According to PBEsol, HfRu4VN6 (P3m1) has a lowest zone-center optical phonon frequency (negative if imaginary) of -142.9 cm^-1.
At the PBEsol level, monoclinic GeTiO4 (Cc, No. 9) (biaxial ε_∥ = -2%, (100) plane) shows a lowest zone-center optical phonon frequency (negative if imaginary) of 21.12 cm^-1.
According to r²SCAN, Si7C (I-42m) has a lowest zone-center optical phonon frequency (negative if imaginary) of 184.1 cm^-1, a mean κ_lat (T = 300 K) of 96.97 W/m·K, a lattice thermal conductivity perpendicular to the c axis at 300 K of 101.5 W/m·K, a phonon thermal conductivity along the c-axis at 300 K of 88.00 W/m·K and an orientation-averaged phonon thermal conductivity at 300 K for isotopically pure material of 102.4 W/m·K.
According to HSE06, cubic Laves phase NbCr2 (-0.8% [001] uniaxial strain) has a lowest zone-center optical phonon frequency (negative if imaginary) of 197.2 cm^-1.
At the r²SCAN level, hexagonal Na3AgTe (P63/m, No. 176) shows a lowest zone-center optical phonon frequency (negative if imaginary) of -33.38 cm^-1.
At the PBEsol level, orthorhombic Zr4RuCu (Cmmm, No. 65) (biaxial ε_∥ = -1%, (100) plane) shows a lowest zone-center optical phonon frequency (negative if imaginary) of 87.58 cm^-1.
According to PET-OMAD-S (machine-learned potential), hexagonal Hf5TiS6 (P-62m, No. 189) (biaxial ε_∥ = -1%, (0001) plane) has a lowest zone-center optical phonon frequency (negative if imaginary) of 126.7 cm^-1.
According to HSE06, trigonal PtCu3Ag2 (P-3m1, No. 164) (same cell size and shape as NiCu3Ag2) has a lowest zone-center optical phonon frequency (negative if imaginary) of 44.30 cm^-1.
At the LDA level, rhombohedral Sc2Co3Ga (R-3m, No. 166) (under 10 GPa) shows a lowest zone-center optical phonon frequency (negative if imaginary) of 127.0 cm^-1.
At the r²SCAN level, orthorhombic ordered Mg0.25Zn0.75S (Amm2, No. 38) shows a lowest zone-center optical phonon frequency (negative if imaginary) of 32.96 cm^-1, a mean κ_lat (T = 300 K) of 10.40 W/m·K and an orientation-averaged phonon thermal conductivity at 300 K for isotopically pure material of 10.72 W/m·K.
According to PET-OMat-S (machine-learned potential), Al5P2AsSb2 (R3m) (-1% biaxial strain in the (0001) plane) has a lowest zone-center optical phonon frequency (negative if imaginary) of 37.93 cm^-1.
According to HISS, cubic HfAu3S4 (P-43m, No. 215) has a lowest zone-center optical phonon frequency (negative if imaginary) of -32.77 cm^-1.